DFT results

| formula | space group | functional | result |
|---|---|---|---|
| Cs2SiCl4Br2 | I4/mmm | PET-MAD-S 1.6 (machine-learned potential) | Hill shear modulus 7.67 GPa; Young's modulus E in the Hill approximation 18.76 GPa; single-crystal elastic constant C11 24.65 GPa; single-crystal elastic constant C12 6.56 GPa; single-crystal elastic constant C13 6.55 GPa; single-crystal elastic constant C33 15.50 GPa |
| BaZn2Si2 (barium zinc silicide) | I4/mmm | TM | DOS near EF (about ±0.2 eV) 0.176 states/eV per atom |